Calculated properties

1. RuCoCu<sub>2</sub>Al<sub>4</sub> (P4mm), Zn<sub>Al</sub> (next to 6 Al, 4 Co and 4 Cu), 1 in 16: MACE-MPA-0 (machine-learned potential) substitution energy 0.73 eV
2. LaCuCdAs<sub>2</sub> (P3m1), Zn<sub>Cu</sub>, 1 in 6: MACE-MPA-0 (machine-learned potential) substitution energy -0.11 eV
3. NiF<sub>4</sub> (P-1), O<sub>F</sub> (3-fold site), 1 in 28: PBEsol+DMFT largest paramagnetic-state d-shell local moment at long times 1.931 Bohr magnetons, max. instantaneous d moment 1.949 Bohr magnetons
4. Sc2SiSe (Cmcm), (001) surface, 7.4 Å film: r2SCAN meta-GGA surface energy 1.27 J m⁻²